First-principles data

Compound & System & Functional & Remark & Result \\
\hline
amorphous Si3N4 with 4.3 NH2 and 4.3 NH per nm² & reaction N-H* + HfCp(NMe2)3 → N-Hf(C5H5)(NMe2)2* + HNMe2 (HfCp(NMe2)3 = (cyclopentadienyl)tris(dimethylamido)hafnium) at a full inhibitor layer of butyltrihydroxysilane (bound by Si(nBu)(OH)3 + NH2* → SiC4H11O3* + NH3; 3.4 per nm²), less one molecule per cell,, 1.16 nm² cell & r2SCAN+rVV10 & an unconfirmed saddle; one patch of a glass that a learned potential made; the reference layer relaxed to a lower form; the slab has a lower form & Bader charge of the reacting H atom at the transition state 0.45 e; Bader charge of the reacting Hf atom at the transition state 2.40 e \\
bare W(110) & reaction [C4H10O3P]H* + Hf(OtBu)4 → [C4H10O3P]Hf(OtBu)3* + tBuOH (Hf(OtBu)4 = tetrakis(tert-butoxo)hafnium) at a full inhibitor layer of butylphosphonic acid (bound by BuPO3H2 → PC4H10O3* + ½ H2; 5.4 per nm²), less one molecule per cell,, 1.48 nm² cell & r2SCAN+rVV10 & an inhibitor lifts off the surface, over an unknown barrier; an unconfirmed saddle; the reference layer relaxed to a lower form & Bader charge of the reacting H atom at the transition state 0.65 e; Bader charge of the reacting Hf atom at the transition state 2.65 e \\
amorphous SiO2 with 4.1 OH per nm² & reaction O-H* + Hf(OiPr)4 → O-Hf(OiPr)3* + iPrOH (Hf(OiPr)4 = tetraisopropoxohafnium) at a full inhibitor layer of bis(dimethylamino)dimethylsilane (bound by SiMe2(NMe2)2 + H* → SiC4H12N* + C2H7N; 2.1 per nm²), 1.45 nm² cell & r2SCAN+rVV10 & an unconfirmed saddle; one patch of a glass that a learned potential made; the slab has a lower form & Bader charge of the reacting H atom at the transition state 0.65 e; Bader charge of the reacting Hf atom at the transition state 2.66 e \\
hydroxylated monoclinic HfO2(-111), with 2.3 terminal OH and 2.3 bridging OH per nm² & reaction O-H* + AlCl3 → O-AlCl2* + HCl (first ligand exchange), 1.31 nm² surface cell & r2SCAN+rVV10 & other bonds change too; the saddle covers only part of the step; the saddle may be that of another motion; charges from the smooth valence density & Bader charge on the reacting H atom in the transition state 0.66 e; Bader charge on the reacting Al atom in the transition state 2.41 e; Bader charge on the reacting Cl atom in the transition state -0.79 e \\
hydroxylated bixbyite In$_2$O$_3$(111) with 3.4 bridging OH/nm² & reaction O-H* + HfCl4 → O-HfCl3* + HCl (first ligand exchange), surface cell area 1.78 nm² & r2SCAN+rVV10 & the saddle may be that of another motion & Bader charge of the reacting H atom at the transition state 0.34 e; Bader charge of the reacting Hf atom at the transition state 2.48 e; Bader charge of the reacting Cl atom at the transition state -0.32 e \\
AlN(10$\bar{1}$0) with Al-NH$_2$ and N-H surface groups, one on each top Al and N atom & reaction N-H* + Sn(NMe2)4 → N-Sn(NMe2)3* + HNMe2 (first ligand exchange), surface cell area 0.93 nm² & r2SCAN+rVV10 & crowded by its periodic images & Bader charge of the reacting H atom at the transition state 0.47 e; Bader charge of the reacting Sn atom at the transition state 2.26 e \\
GaAs(110), with one OH on each top Ga and one H on each top As & reaction O-H* + MoO2Cl2 → O-MoO2Cl* + HCl (first ligand exchange), 1.35 nm² cell & r2SCAN+rVV10 & - & Bader charge of the reacting H atom at the transition state 0.50 e; Bader charge of the reacting Mo atom at the transition state 2.59 e; Bader charge of the reacting Cl atom at the transition state -0.60 e \\
bare Ru(0001) & reaction [C5H6O2]H* + MoO2Cl2 → [C5H6O2]MoOCl2(OH)* at a full inhibitor layer of acetylacetone (enol) (bound by Hacac → C5H7O2* + ½ H2; 2.5 per nm²), 1.57 nm² cell & r2SCAN+rVV10 & - & Bader charge of the reacting H atom at the transition state 0.64 e; Bader charge of the reacting Mo atom at the transition state 2.30 e \\
amorphous TiO$_2$ surface bearing 4.1 OH groups per nm² & reaction O-H* + HfCl4 → O-HfCl3* + HCl at a full inhibitor layer of (dimethylamino)trimethylsilane (bound by SiMe3(NMe2) + H* → SiC3H9* + C2H7N; 3.4 per nm²), less one molecule per cell,, 1.46 nm² surface unit cell & r2SCAN+rVV10 & one patch of a glass that a learned potential made & Bader charge of the reacting H atom at the transition state 0.46 e; Bader charge of the reacting Hf atom at the transition state 2.53 e; Bader charge of the reacting Cl atom at the transition state -0.50 e \\
TiN(111) with θ(O) = 1 at the next N sites and θ(H) = 1/3 on top of the O & reaction O-H* + HfI4 → O-HfI3* + HI, 0.93 nm² surface unit cell & r2SCAN+rVV10 & - & Bader charge of the reacting H atom at the transition state 0.51 e; Bader charge of the reacting Hf atom at the transition state 2.26 e; Bader charge of the reacting I atom at the transition state -0.52 e \\
clean Mo(110) surface & reaction C5H7O2* + H2O → Hacac + OH* at a full inhibitor layer of acetylacetone (enol) (bound by Hacac → C5H7O2* + ½ H2; 3.3 per nm²), 1.54 nm² surface unit cell & r2SCAN+rVV10 & the reference surface relaxed to a lower form & Bader charge of the reacting H atom at the transition state 0.64 e \\
Cu native-oxide surrogate, Cu$_2$O(100) with 5.6 bridging OH per square nanometer & reaction O-H* + RuO4 → O-RuO3(OH)*, 1.43 nm² surface unit cell & r2SCAN+rVV10 & a structure isn't fully relaxed & Bader charge of the reacting H atom at the transition state 0.58 e; Bader charge of the reacting Ru atom at the transition state 2.01 e \\
clean (0001) face of α-phase Al$_2$O$_3$ & etch step *OH + *OH → *O + H2O(g) (H2O forming from OH and a neighbouring OH; once the site has reacted with 2 HBr), 1.37 nm² supercell & r2SCAN+rVV10 & charges from the smooth valence density & Bader charge of the reacting H atom at the transition state 0.71 e \\
amorphous Ta$_2$O$_5$ surface bearing 4.7 OH groups per nm² & reaction C5H7O2* + H* → Hacac at a full inhibitor layer of acetylacetone (enol) (bound by Hacac + OH* → C5H7O2* + H2O; 3.1 per nm²), 1.27 nm² surface unit cell & r2SCAN+rVV10 & one patch of a glass that a learned potential made; other bonds change too; the slab has a lower form & Bader charge of the reacting H atom at the transition state 0.64 e \\
amorphous MoO$_3$ slab with a surface OH density of 4.1 per nm², modeling the native oxide on molybdenum & reaction OH* + EtOH → OEt* + H2O (EtOH = ethanol), 1.46 nm² surface unit cell & r2SCAN+rVV10 & one patch of a glass that a learned potential made & Bader charge of the reacting H atom at the transition state 0.66 e \\
a-WO$_3$ with 4.1 OH/nm² (W native oxide model) & reaction O-H* + Ru(acac)2(CO)2 → O-Ru(acac)(CO)2* + Hacac (Ru(acac)2(CO)2 = bis(acetylacetonato)dicarbonylruthenium), 1.46 nm² surface unit cell & r2SCAN+rVV10 & one patch of a glass that a learned potential made; the saddle covers only part of the step & Bader charge of the reacting H atom at the transition state 0.66 e; Bader charge of the reacting Ru atom at the transition state 1.39 e \\